Simulation summary

Compound	Symmetry	System	Theory	Remark	Result	lab value
CH₇Ga₃O	P1̄, #2	under biaxial strain of -2.4% in the (010) plane	HSE06+BSE	-	binding energy of the first direct exciton 1.136 eV; lowest bright exciton energy 2.574 eV	-
SiAs2O7	P63/m	-	HSE06+BSE	-	binding energy of the first direct exciton 0.889 eV; lowest bright exciton energy 4.562 eV; refractive index at 589 nm including excitonic effects 1.808	-
F4 Xe1	I4/m, #87	pressurized to 8 GPa	G0W0+BSE	-	binding energy of the first direct exciton 2.154 eV; lowest bright exciton energy 5.748 eV; refractive index at 589 nm including excitonic effects 1.792	-
Al1 F6 Rb3	I4/mmm, #139	-	G0W0+BSE	-	binding energy of the first direct exciton 1.454 eV; refractive index at 589 nm including excitonic effects 1.398	-
bcc Ar	Im3̄m, #229	-	HSE06+BSE	-	binding energy of the first direct exciton 2.479 eV; lowest bright exciton energy 7.707 eV; refractive index at 589 nm including excitonic effects 1.396	Ar (solid, Fm-3m): exciton binding energy 2.08 eV (20 K, n = 1 exciton, including central cell correction, vacuum ultraviolet reflectance), refractive index 1.29 (20 K)
HfSiO4	I41/amd	-	HSE06+BSE	-	binding energy of the first direct exciton 1.024 eV; lowest bright exciton energy 6.605 eV; refractive index at 589 nm including excitonic effects 2.018	-
InGaWO6	P-31c	-1.5% uniaxial strain along [0001], other dimensions held	HSE06+BSE	-	binding energy of the first direct exciton 0.633 eV; lowest bright exciton energy 3.754 eV; refractive index at 589 nm including excitonic effects 2.382	-
HfZr2TiO8	C222	-	G0W0+BSE	-	binding energy of the first direct exciton 0.625 eV; lowest bright exciton energy 4.317 eV; refractive index at 589 nm including excitonic effects 2.177	-
Ba1 Fe1 La1 O6 Ti1	I4̄, #82	-	HSE06+BSE	not the ground state; doubtful	binding energy of the first direct exciton 0.374 eV	-
Al1 H6 K2 Li1	Fm3̄m, #225	-	HSE06+BSE	-	binding energy of the first direct exciton 0.621 eV; reflectance (589 nm) 12.20 %; refractive index n (λ = 589 nm) 2.074	-
O4 P1 Sc1	Cmcm, #63	-	G0W0+BSE	-	binding energy of the first direct exciton 0.964 eV; lowest bright exciton energy 5.903 eV; refractive index at 589 nm including excitonic effects 1.790	-
SiCl3	R-3	-2.4% biaxial strain in the (0001) plane, other dimensions held	HSE06+BSE	-	binding energy of the first direct exciton 1.943 eV; lowest bright exciton energy 4.597 eV; refractive index at 589 nm including excitonic effects 1.761	-